Calculated properties

We ran harmonic transition-state theory on r2SCAN+rVV10//rev-vdW-DF2 on the reaction Rh(CH2CHCH2)* + O* → Rh* + CH2CH(CH2)O* on Rh(100) (remark: the same calculation in rev-vdW-DF2 missed its lab check on barriers; the saddle is only one stage's, and another may be higher; DFT didn't follow the whole path) and found that its log10 of the forward rate constant in s⁻¹ (200 °C, per site at unit coverages) is -7.7, its log10 of the forward rate constant in s⁻¹ (300 °C, per site at unit coverages) is -4.5, its log10 of the forward rate constant in s⁻¹ (400 °C, per site at unit coverages) is -2.2 and its log10 of the backward rate constant in s⁻¹ (300 °C, per site at unit coverages) is 2.7.
We ran r2SCAN+rVV10 on the etch step (*Ge)2(*SiH)Ge• + HCl(g) → (*Ge)2(*SiH)GeCl + H(g) (the dangling bond taking Cl from HCl) on H-terminated Si₀.₅Ge₀.₅(100)-(2×1) with one H per dimer atom (1.22 nm² cell) (remark: one random arrangement of the alloy) and found that its length of the new Ge-Cl bond in the product is 2.19 Å.
When a Ca–vacancy defect pair (Ca_Ga–v_Ga) in monoclinic Ga₂O₃ (on the Ga site with 4 O neighbours at a mean 1.84 Å and the Ga site with 6 O neighbours at a mean 2.00 Å, net spin 1 μB at charge -1 and 0 μB at charge -2) is calculated with r2SCAN (remark: one charge is never the lowest (negative U); such energies were too low in their lab check), the vertical photoionization energy (electron release from charge -2) is 2.49 eV.
We ran LC-ωPBE-D3(BJ)/SMD//B3LYP-D4 on the aqueous cleavage of the Si-Si bond of SiH₂-Si on an edge of a ten-atom silicon cage capped with H, as on a (100) face (a cluster model of silicon), by HF₂⁻ with NH₄⁺ (3 further explicit waters, etchant at 1 mol/L, its parts already together, associative path) (remark: this method missed its lab check) and found that its Gibbs energy of the reactant complex relative to the separated reactants (25 °C) is 19.9 kJ/mol, its Gibbs energy of the first transition state relative to the separated reactants (Si-F forms and 2 H transfers, 25 °C) is 79.5 kJ/mol, its Gibbs energy of the first intermediate relative to the separated reactants (adduct, 25 °C) is 69.4 kJ/mol, its Gibbs energy of the second intermediate relative to the separated reactants (with the bond broken and a new group on the center, 25 °C) is 114.6 kJ/mol, its Gibbs energy of the third transition state relative to the separated reactants (H transfer, 25 °C) is 117.1 kJ/mol and its Gibbs energy of the product complex relative to the separated reactants (25 °C) is -27.8 kJ/mol.
When the reaction Pd* + 2 Cl* + 2 Hacac(g) → Pd vacancy + Pd(acac)2(g) + 2 HCl(g) at a top Pd atom (originally bonded to 4 Cl) on α-PdCl₂(110) surface (1.55 nm² cell) is calculated with HSE06-D3(BJ)//r2SCAN+rVV10 (remark: r2SCAN+rVV10 missed its lab check on which materials etch), the overall reaction energy per atom removed is 4.39 eV.
We ran r2SCAN on an In atom (bonded to 6 O; 3.81 Å from the defect) at interstitial H (charge +1; as a hydroxyl; nearest metals In at 2.6 Å, In at 2.7 Å, In at 2.7 Å, In at 3.0 Å and In at 3.1 Å) in amorphous In-Ga-Zn oxide (In:Ga:Zn = 4:1:1) (remark: such values missed their lab check, which had only other elements; a learned potential made the glass) and found that its quadrupole coupling C_Q of ¹¹⁵In is -199 MHz and its field-gradient asymmetry η is 0.31.
We ran r2SCAN with semicore states on an O atom (bonded to 3 In at 2.09 to 2.15 Å) in amorphous In₂O₃ (defect-free, quenched sample 7) (remark: such values missed their lab check; a learned potential made the glass) and found that its quadrupole coupling C_Q of ¹⁷O is 3.47 MHz.
When one He atom in borosilicate glass with four B to 15 Si (modelled as Si30B8O72) is calculated with r2SCAN+rVV10 (remark: not checked against measurements; the glass is a bond-switching model), the solution energy at the lowest site (from the free gas, negative if bound, median over 5 cells) is -0.04 eV and the solution energy at the lowest site with zero-point energy (from the free gas, negative if bound, median over 5 cells) is -0.03 eV.
We ran rev-vdW-DF2//r2SCAN+rVV10 on Mo(CO)₆ on a single free h-BN sheet (coverage 0.74 per nm², intact) (remark: not checked against measurements) and found that its adsorption energy (negative if bound) is -0.33 eV.
We ran r2SCAN+rVV10//rev-vdW-DF2 on the elementary step Si₃H₈* → SiH₃SiH₂* + SiH₃* on the Si-terminated C54-TiSi₂(111) slab bearing 5.9 I per nm² (1.36 nm² cell) (remark: the same calculation in rev-vdW-DF2 missed its lab check on clean surfaces' barriers; the layer has a lower arrangement that the search missed; the layer rearranges into a higher form than its reference, and a lower one may exist) and found that its energy of the transition state relative to the gas-phase reactant is 0.80 eV.
When an Pt atom occupying an Ta site in amorphous Ta₅₀N₃₂O₁₈ (mean over sites) is calculated with r2SCAN (remark: a learned potential made the glass), the Bader charge of Pt is -0.87 e, the Bader volume of Pt is 19.3 Å³, the magnetic moment of Pt is 0 μB and the distance from Pt to its nearest atom is 2.21 Å.
We ran r2SCAN on O bound to the W vacancy in W₂C [P3̄1m] (O next to 3 W and 1 C) and found that its Bader charge of O is -1.11 e and its Bader volume of O is 9.9 Å³.
We ran RPBE//rev-vdW-DF2 on CHCHCCH adsorbed on the Ir (100) facet (remark: the same calculation in rev-vdW-DF2 missed its lab check) and found that its formation energy (against CH4(g) and H2(g)) is 4.22 eV.
When the band of the O-H stretch of hydrogen-bonded OH bonded to La and Si (the lower in wavenumber of 2 such; one mode per cell) at the reacting site before the step La-O-H* + Hf(NMe2)4 → La-O-Hf(NMe2)3* + HNMe2 (earlier: LaCp3 binds at O-H and loses Cp as CpH, then H2O replaces the grafted group's Cp with OH, releasing CpH (twice)) on α-cristobalite SiO2(101) with 4.9 single silanols per nm² (1.6 nm² cell) is calculated with r2SCAN+rVV10 (remark: other bonds also changed, which the equation doesn't show), the mean length of the stretching bonds is 1.006 Å, the Cartesian force constant between the bond's two atoms (along the bond) is 31.3 eV/Å² and the hydrogen-bond length from H to O is 1.68 Å.
When a Rh dopant on an Al site in TiAlN₂ [I4₁/amd] (an ordered alloy) is calculated with RPBE on r2SCAN geometries (remark: not checked against measurements), the solution energy (against bulk Rh and bulk Al) is 4.06 eV.
When an ordered monolayer of the thiol C2H6S (R-SH → RS* + H*, R = ethyl, H* on a surface anion) on clean wz-ZnO(101̄0) surface (4.47 molecules per nm², 3 per cell) is calculated with r2SCAN+rVV10 on rev-vdW-DF2 geometries (remark: this kind of calculation missed its lab check; such changes were mostly too negative), the change in work function on coating (the step in the vacuum level, with no band bending) is -0.77 eV.